{"formula": "monoclinic MgMnTe₂", "sg": "Cm, No. 8", "case": "+2.25% uniaxial strain along [001], other dimensions held", "xc": "SevenNet-l3i5 (machine-learned potential)", "elastic strain energy [meV atom⁻¹]": 3.388, "uniaxial tensile stress (negative in compression) [GPa]": 1.414}
{"formula": "monoclinic Ir₃Rh", "sg": "C2/m, No. 12", "case": "+1.12% shear strain between [100] and [010]", "xc": "MACE-MPA-0 (machine-learned potential)", "elastic strain energy [meV atom⁻¹]": 1.031, "shear stress σ_s [GPa]": 2.064}
{"formula": "monoclinic In₄AsPSb₂", "sg": "Pm, No. 6", "case": "-1% uniaxial strain along [100]", "xc": "PBE", "elastic strain energy [meV atom⁻¹]": 0.405, "uniaxial tensile stress (negative in compression) [GPa]": -0.402}
{"formula": "HP3-silicon disulfide", "case": "-3% uniaxial strain along [100]", "xc": "SevenNet-l3i5 (machine-learned potential)", "elastic strain energy [meV atom⁻¹]": 2.287, "uniaxial tensile stress (negative in compression) [GPa]": -1.031}
{"formula": "alpha-Ga4GeO8", "sg": "C2/m", "case": "-1% biaxial strain in the (010) plane", "xc": "GFN1-xTB (tight binding)", "elastic strain energy [meV atom⁻¹]": 1.412, "mean in-plane normal stress in the tension-positive convention [GPa]": -1.952}
{"formula": "orthorhombic HfNiSi₂", "sg": "Pmn2₁, No. 31", "case": "+1% biaxial strain in the (001) plane", "xc": "CHGNet 0.3.0 (machine-learned potential)", "elastic strain energy [meV atom⁻¹]": 1.426, "mean in-plane normal stress in the tension-positive convention [GPa]": 1.394}
{"formula": "VSnS4", "sg": "P3m1", "case": "-2.25% biaxial strain in the (0001) plane, other dimensions held", "xc": "PET-OMat-S+D3(BJ) (machine-learned potential)", "elastic strain energy [meV atom⁻¹]": 9.586, "mean in-plane normal stress in the tension-positive convention [GPa]": -3.551}
{"formula": "tetragonal TiNbCo₄Al₂", "sg": "P4̄m2, No. 115", "case": "+1% biaxial strain in the (001) plane", "xc": "PET-OMat-S (machine-learned potential)", "elastic strain energy [meV atom⁻¹]": 2.342, "mean in-plane normal stress in the tension-positive convention [GPa]": 2.845}
{"formula": "orthorhombic Fe₄CoNi", "sg": "Amm2, No. 38", "case": "+2.25% shear strain between [010] and [100]", "xc": "MEAM (force field)", "elastic strain energy [meV atom⁻¹]": 2.425, "shear stress σ_s [GPa]": 2.970}
{"formula": "rhombohedral RbLuSe₂", "sg": "R3̄m, No. 166", "case": "+4.5% shear strain between [11-20] and [1-100]", "xc": "PW91", "elastic strain energy [meV atom⁻¹]": 5.059, "shear stress σ_s [GPa]": 1.210}
{"formula": "cubic ordered CdTe₀.₇₅Se₀.₂₅", "sg": "P4̄3m, No. 215", "case": "+0.5% biaxial strain in the (111) plane", "xc": "PBE", "elastic strain energy [meV atom⁻¹]": 0.235, "mean in-plane normal stress in the tension-positive convention [GPa]": 0.335}
{"formula": "rhombohedral InGaNAs", "sg": "R3m, No. 160", "case": "+1.2% biaxial strain in the (0001) plane", "xc": "PET-MAD-S 1.6 (machine-learned potential)", "elastic strain energy [meV atom⁻¹]": 1.436, "mean in-plane normal stress in the tension-positive convention [GPa]": 1.049}
{"formula": "Ge3SiC", "sg": "R3m", "case": "-2% uniaxial strain along [0001]", "xc": "PET-OMat-S (machine-learned potential)", "elastic strain energy [meV atom⁻¹]": 4.273, "uniaxial tensile stress (negative in compression) [GPa]": -3.691}
{"formula": "wurtzite Si₀.₅Ge₀.₅", "case": "-2.25% uniaxial strain along [1-100], other dimensions held", "xc": "PBEsol", "elastic strain energy [meV atom⁻¹]": 5.966, "uniaxial tensile stress (negative in compression) [GPa]": -3.959}
{"formula": "orthorhombic W₂Ta₃", "sg": "Fmmm, No. 69", "case": "-3% uniaxial strain along [100], other dimensions held", "xc": "EAM (force field)", "elastic strain energy [meV atom⁻¹]": 16.29, "uniaxial tensile stress (negative in compression) [GPa]": -10.38}
{"formula": "orthorhombic barium titanium oxide (BaTiO₃)", "sg": "Amm2, No. 38", "case": "+2.4% biaxial strain in the (100) plane, other dimensions held", "xc": "revPBE", "elastic strain energy [meV atom⁻¹]": 6.446, "mean in-plane normal stress in the tension-positive convention [GPa]": 2.857}